DFT results

1. BiTe [F$\bar{4}$3m, cubic]: DFT (r2SCAN) energy relative to the rocksalt structure 292.8 meV/atom
2. cubic ZnSe, initialized as B3 (zinc blende): WC (remark: doubtful: it includes the strain energy of another functional's geometry) energy relative to the rocksalt structure -259.1 meV/atom